Crystal, Case, Functional, Effective coordination number (ECN) of Zr, Average first-shell bond length of Zr [Å], Effective coordination number (ECN) of O, Average first-shell bond length of O [Å]
polar orthorhombic (Pca21) ZrO2, (001) film at +2% biaxial strain, r²SCAN+rVV10, 6.6, 2.157, 3.3, 2.157